Computed values

Calculations on Ta_W in W3MoSe8 [P-6m2, no. 187] with the study of a defect (r2SCAN+rVV10, along one configuration coordinate) yield a width of the acceptor-related luminescence band at room temperature of 0.05 eV.
Calculations on As on Se's site in Cu2ZnSiTe2Se2 [C2] with the study of a defect (r2SCAN, along one configuration coordinate) yield a width of the acceptor-related luminescence band at room temperature of 0.15 eV.
Calculations on P on S's site in CsYS2 [R-3m] with r2SCAN+rVV10 yield a width of the acceptor-related luminescence band at room temperature of 0.40 eV and a Huang-Rhys factor of the defect of 19.2.
With the study of a defect (r2SCAN+rVV10, along one configuration coordinate), we obtain for P on S's site in MoSeS [P-3m1] a width of the acceptor-related luminescence band at room temperature of 0.13 eV.
With the study of a defect (r2SCAN, along one configuration coordinate), we obtain for Ni_Cu in sulvanite-type Cu3VSe4 a width of the acceptor-related luminescence band at room temperature of 0.14 eV.
With the study of a defect (r2SCAN, along one configuration coordinate), we obtain for P_S in Cu2ZnIn2S5 [Cm, no. 8] a width of the acceptor-related luminescence band at room temperature of 0.17 eV.
Calculations on Ni on Cu's site in Cu6Zn3Sn3Se4S8 [Cm] with the study of a defect (r2SCAN, along one configuration coordinate) yield a width of the acceptor-related luminescence band at room temperature of 0.18 eV.
Calculations on Ni_Cu in CuGaTeSe [I212121, no. 24] with the study of a defect (r2SCAN+rVV10, along one configuration coordinate) yield a width of the acceptor-related luminescence band at room temperature of 0.17 eV.
With the study of a defect (r2SCAN, along one configuration coordinate), we obtain for Ni_Cu in Cu3In2GaSe6 [C2, no. 5] a width of the acceptor-related luminescence band at room temperature of 0.15 eV.